First-principles data

- Br2Cl4CsHfRb (I-4m2): HSE calculated band gap 4.98 eV
- magnesium selenide (P4_2/mnm), biaxially strained by +1.6% in the (100) plane: M06 calculated band gap 4.33 eV [measured: unstrained MgSe (zinc blende, F-43m): band gap 4.05 eV (300 K)]
- AuMg3Pt2 (P4/mmm), biaxially strained by +0.75% in the (110) plane: DFT-LDA calculated band gap 0.00 eV
- Cd2MgTe5Zn2 (Imm2): HISS calculated band gap 2.34 eV